Calculated properties

compound & space group & system & functional & remark & result \\
\hline
PbZnF$_4$ & I4$_1$/a & element: F, temperature: 800, vacancies: 0 & PET-MAD corrected by r²SCAN, by classical dynamics & - & log10 of F's tracer diffusion coefficient (or its upper limit) at 800 K in the perfect crystal, in dynamics under a potential corrected by DFT -6.58 cm²/s; log ionic conductivity of F (or its upper limit) at 800 K in the perfect crystal -1.42 log₁₀ of S/cm; activation energy of F's diffusion in the perfect crystal, in dynamics under a potential corrected by DFT 1.23 eV \\
Ra$_5$Cl$_2$F$_8$ & I4/mmm & - & PET-MAD corrected by r²SCAN, by classical dynamics & an upper limit & log10 of F's tracer diffusion coefficient (or its upper limit) at 800 K in the perfect crystal, in dynamics under a potential corrected by DFT -8.52 cm²/s; log ionic conductivity of F (or its upper limit) at 800 K in the perfect crystal -3.82 log₁₀ of S/cm \\